Computed values

a single Al adatom at a densely packed step edge of Au(100) was studied in transition-state theory on RPBE with r2SCAN+rVV10's prefactor (remark: the same calculation in r2SCAN+rVV10 missed its lab check on barriers; a lower route may have been missed; a lower site may have been missed), where its rate constant k(25 °C) per path for terrace hops equals 0.0043 s⁻¹, its rate constant k(100 °C) per path for terrace hops equals 5.0 s⁻¹, its rate constant k(250 °C) per path for terrace hops equals 16000 s⁻¹ and its rate constant k(400 °C) per path for terrace hops equals 1.3e+06 s⁻¹.
cubic (zinc blende) Al0.67Sc0.33N with 2.08% cation substitution by Zn and 2.08% anion substitution by O (stress-free, Al31Sc16ZnN47O SQS supercell, one configuration) was studied in DFT (LDA) (remark: not checked against measurements), where its relative energy (wurtzite phase = 0) equals 104.5 meV per formula unit.
Within r2SCAN+rVV10, a gain peak (mostly the bend of OH bonded to Si) in the infrared difference spectrum (after less before, reacting groups only, field normal to the surface, 20 cm-1 line width) of the step O-H* + SiMe3(OMe) → O-SiMe2(OMe)* + CH4 on a-SiO2 terminated by OH at an areal density of 4.1 nm⁻² (1.5 nm² surface cell) (remark: such values missed their lab check in r2SCAN+rVV10; one small patch, and a learned potential made the glass; the product may have lower forms) is found to have a harmonic wavenumber of 1217 cm^-1.
Ge on Al's site next to a vacancy of N in wurtzite AlN (P63mc) (net spin 0 μB at charge -2 and 1 μB at charge -3) was studied in DD-r2SCAN (remark: such barriers missed their lab check, and real ones can be far lower), where its classical electron capture barrier at charge -2 from the configuration coordinate diagram equals 0.04 eV and its Marcus-theory energy barrier to electron capture, initial charge -2 equals 0.08 eV.
Within DFT-r2SCAN, one additional C atom incorporated in an amorphous Ta4N5 matrix (single cell, most stable site, Ta neighbors at 2.09, 2.16, 2.16, 2.19, 2.19, 2.23 Å) (remark: a most stable site has a host atom moved to another place, and a lower one may have been missed; a learned potential made the glass) is found to have a net Bader charge of the carbon atom of -1.85 e, an approx. partial volume V_C of 5.4 Å^3 and a largest displacement magnitude among host atoms (on N) of 2.97 Å.
Within RPBE//r2SCAN+rVV10, the reaction Si2H6(g) → SiH3* + SiH3* (dissociative adsorption) at the two atoms of one dimer (bare As and bare As) on clean AlAs(001)-c(4×4)β (the dimer is the middle one of its block, 1.28 nm² cell) (remark: not checked against measurements; other bonds change too) is found to have a reaction energy ΔE (separated reactants → product) of 1.32 eV.
A Si dangling bond (backed by two Si and one Ge, a centre of the Pb family) near the interface of SiO2 on Si0.5Ge0.5(001) with the in-plane lattice parameter of the Si0.5Ge0.5 fixed to that of Si (0.9 Å into the Si0.5Ge0.5 from interface 1, total charge 0, reaction: Si-H + H′2 → Si-H′ + HH′) was studied in HSE06 + transition-state theory with a kT/h prefactor (remark: one path at one site in one model; this method missed its lab check), where its base-10 logarithm of the zero-point-corrected forward rate in s⁻¹ at 125 °C equals -18.3 and its base-10 logarithm of the zero-point-corrected forward rate in s⁻¹ at 400 °C equals -5.3.
Within r2SCAN+rVV10 with HSE06 band edges, Fe at an interstitial site in Al4Sb3As (P-43m) (chemically ordered alloy) (remark: a lower state may be missing) is found to have a highest stable charge state of 1 e and a lowest stable charge state q of 0.00 e.
Within DFT-r2SCAN, Si on P's site at the Ga core of the 30° Shockley partial in GaP (F-43m) (Burgers vector 1/6⟨112⟩, line along ⟨110⟩, glide plane (111), core structure: glide set, with its core atoms paired along the line, one defect per 15.4 Å of line) (remark: this method missed its lab check in Si; includes the potential of a charged line, which depends on the cell) is found to have a defect–dislocation interaction energy at defect charge q = -1, with attraction counted as positive of 0.14 eV.
Lu-substituted polar orthorhombic ZrO2 with Lu on 6.25% of cation sites and 1.56% of the O sites vacant to compensate it (polar-phase (111) in-plane lattice, ε_∥ = -2%, this phase in its lowest-energy epitaxial orientation, single quasirandom Zr30Lu2O63 supercell) was studied in DFT-PBEsol (remark: not checked against measurements), where its energy referenced to the polar Pca21 film equals -0.8 meV per formula unit.
an O vacancy near the interface of HfO2/SiO2 on Si(001) (model 2) (located 3.7 Å into the amorphous HfO2 film from interface 3, the second SiO2/HfO2 interface, bonded to 3 Hf atoms) was studied in DFT-r2SCAN (remark: one site in one model; a lower structure may be missing; the same calculation in HSE06 missed its lab check), where its effective electron correlation energy, U_eff, of the defect in charge state +1 equals -0.02 eV.
An ordered monolayer of the thiol C6H6S (R-SH → RS* + ½ H2, R = phenyl) on pristine (111) facet of Al (packing density 4.84 molecules/nm², 2 per supercell) was studied in BEEF-vdW on rev-vdW-DF2 geometries (remark: this kind of calculation missed its lab check; such changes were mostly too negative; a thicker slab binds a little more weakly), where its change in work function after coating (Δφ) equals -0.73 eV.